DFT results

compound  case  theory  remark  Rh 3d5/2 BE (vs. E_F, one-point calibration to experiment) [eV]  Rh 3d5/2 core-level shift with respect to the substrate line [eV]
Rh(111) (clean surface)  surface Rh atom (bonded to 9 Rh, and to 2 C of the adsorbate; 0.2 Å above the adsorbate-free surface's top heavy atom) beside intact adsorbed acetylacetone (enol), surface concentration Γ = 1.01 nm⁻²  RPBE ΔSCF on r2SCAN+rVV10 geometries  its lab check passed, but had no case like this  307.19  -0.03